Computed values

According to r²SCAN, NaO (space group P6̄2m, hexagonal) has an E_form of -1.20 eV per atom. Measurements on it find a formation enthalpy of -510.9 kJ/mol for Na2O2, or -1.324 eV/atom (298 K).
At the GGA-PBEsol level, Na2LiRh3O6 (space group C2/m) shows an E_form of -1.20 eV per atom.
According to r2SCAN+D3(BJ), a two-dimensional structure of In₂SeS (space group R3m, rhombohedral) (1 layer) (remark: doubtful: it includes the strain energy of another functional's geometry) has an E_form of -0.66 eV per atom.
According to GGA-PBE, TiW₂ (space group P3̄m1, trigonal) (remark: doubtful: it includes the strain energy of another functional's geometry) has an E_form of -0.06 eV per atom.
According to PBE+D3(BJ), alpha-NaS (remark: doubtful: it includes the strain energy of another functional's geometry) has an E_form of -0.96 eV per atom. In the lab, it shows a formation enthalpy of -397 kJ/mol for Na2S2 (298 K).
According to PET-MAD-S 1.6 (machine-learned potential), Al4InP3Sb2 (space group Cm) has an E_form of -0.43 eV per atom.
At the LDA level, K₃P (space group P6₃/mmc, hexagonal) shows an E_form of -0.29 eV per atom.
According to r²SCAN, Hf₂ZrTi₂N₅ (space group C2/m, monoclinic) has an E_form of -1.89 eV per atom.
According to GGA-PBEsol, Zn₆SeSTe₄ (space group C2, monoclinic) has an E_form of -0.48 eV per atom.
According to PBEsol+D3, Mg2ZnO3 (space group C2/m) (remark: doubtful: it includes the strain energy of another functional's geometry) has an E_form of -2.37 eV per atom.
At the GGA-PBE level, PbTa₃C₂Ge₂ (space group Cmm2, orthorhombic) shows an E_form of 0.48 eV per atom.
According to r²SCAN, Al₂AsBi (space group R3m, rhombohedral) (remark: doubtful: it includes the strain energy of another functional's geometry) has an E_form of -0.25 eV per atom.
According to GGA-PBE, V2CN (space group P4/mmm) has an E_form of -0.70 eV per atom.
According to GGA-PBEsol, AlGaSb₂ (space group C222, orthorhombic) has an E_form of 0.03 eV per atom.
At the r²SCAN level, HfZr₄CN₄ (space group R3m, rhombohedral) (remark: doubtful: it includes the strain energy of another functional's geometry) shows an E_form of -1.83 eV per atom.
At the r²SCAN level, V₃Cr₃Si₂ (space group R32, rhombohedral) shows an E_form of -0.38 eV per atom.
At the GGA-PBE level, KAgIn₂Se₂ (space group P3̄m1, trigonal) shows an E_form of -0.51 eV per atom.
At the SevenNet-0 (machine-learned potential) level, GaSc3SeTe5 (space group Pm) shows an E_form of -1.08 eV per atom.
At the MACE-MPA-0+D3(BJ) (machine-learned potential) level, GaScO3 (space group R-3) shows an E_form of -2.89 eV per atom.
At the r²SCAN level, ScAgSn (space group P6̄2m, hexagonal) (remark: doubtful: it includes the strain energy of another functional's geometry) shows an E_form of -0.50 eV per atom.
At the GGA-PBEsol level, SnC2SiO8 (space group Imm2) shows an E_form of -1.61 eV per atom.
At the GGA-PBEsol level, CoRuNi₃Si₁₀ (space group Imm2, orthorhombic) shows an E_form of -0.50 eV per atom.
According to PBE+D3, GaAlN₂ (space group Pmn2₁, orthorhombic) (remark: doubtful: it includes the strain energy of another functional's geometry) has an E_form of -0.93 eV per atom.
According to RPBE+D3, CdMg₃O₄ (space group Amm2, orthorhombic) (remark: doubtful: it includes the strain energy of another functional's geometry) has an E_form of -2.11 eV per atom.